Computed values

HSE06 on r2SCAN+rVV10 geometries gives V_O at the 180° (010) domain wall in orthorhombic Pca2_1 HfO<sub>2</sub> (with the tetragonal pattern kept and the polar layers in register, at -1% biaxial strain across the polar axis, charge 0, defect at (0.25, 0.75, 0.25) of the non-polar parent's cell, 3-fold O site, one defect per 53 Å² of wall) (remark: not checked against measurements) a defect–wall interaction energy, with attraction counted as positive of 0.073 eV and an absolute energy difference between the two domains of 0.001 eV.

LDA on r2SCAN+rVV10 geometries gives a hydrogen ion (H⁺) bonded to O at the 180° ferroelectric domain wall on (110) in tetragonal PbTiO<sub>3</sub> (strained to match SrTiO<sub>3</sub> in a and b, defect carrying charge +1 at (0.5, 0.5, 0) in units of the non-polar parent's lattice vectors, sheet density of one defect per 91 Å² of wall) (remark: not checked against measurements; uncorrected for its images' field, which can attract the wall) a defect–wall interaction energy, with attraction counted as positive of 0.171 eV and an absolute energy difference between the two domains of 0.000 eV.

r2SCAN+rVV10 predicts that a vacancy of O at the head-to-tail 90° domain wall on (011) in polar orthorhombic (Pca21) Hf0.5Zr0.5O2 (a twin that exchanges b and c, by the operation (a,c,b), cations ordered in planes that alternate along a, charge 0, defect at (0.25, 0.75, 0.75) of the non-polar parent's cell, 3-fold O site, one defect per 75 Å² of wall) (remark: not checked against measurements; the wall slides freely from some places) has a defect–wall interaction energy, with attraction counted as positive of 0.257 eV.

LDA on r2SCAN+rVV10 geometries predicts that Gd in place of Hf paired with a vacancy of O at the 180° domain wall on (100) in polar orthorhombic (Pca21) HfO2 (with the tetragonal pattern reversed and the polar layers in register, charge +1, defect at (0, 0, 0) and (0.25, -0.25, 0.25) of the non-polar parent's cell, 3-fold O site, one defect per 51 Å² of wall) (remark: not checked against measurements; the wall slides freely from some places; uncorrected for its images' field, which can attract the wall) has a defect–wall interaction energy, with attraction counted as positive of 1.278 eV.